{"compound": "CuSbS2O8", "space_group": "Pm", "method": "MACE-MPA-0 (machine-learned potential)", "remark": "without LO-TO splitting", "highest optical phonon frequency at Γ [1/cm]": 1138}
{"compound": "In2GaAlO6", "space_group": "P-6m2", "system": "(0001) biaxial strain, ε∥ = +1%, ε⊥ = 0", "method": "PBE0@PBE", "calculated electronic band gap [eV]": 3.71}
{"compound": "L12 MgAg3", "space_group": "Pm-3m", "method": "PET-OMat-S (machine-learned potential)", "compression modulus [GPa]": 75}
{"compound": "InBi", "space_group": "Fm-3m", "method": "DFT (PBE)", "remark": "without LO-TO splitting", "highest optical phonon frequency at Γ [1/cm]": 84}
{"compound": "HfTi3NbN5", "space_group": "R3m", "system": "+0.5% biaxial strain in the (0001) plane", "method": "DFT (PBE)", "out-of-plane strain normal to (0001) [%]": -0.399}
{"compound": "Au2P3", "space_group": "C2/m", "system": "uniaxially strained by +4.5% along [001], zero transverse strain", "method": "r2SCAN meta-GGA", "total energy per atom referenced to zero strain [meV per atom]": 14.74, "σ (uniaxial, tension positive) [GPa]": 5.363}
{"compound": "BaZrGe2Si2", "space_group": "Imm2", "method": "DFT (PBE)", "cell volume per atom [Å^3/atom]": 22.7}
{"compound": "Ti2CoSi", "space_group": "F-43m", "method": "RPBE", "total magnetic moment per atom [μB/atom]": 0.75}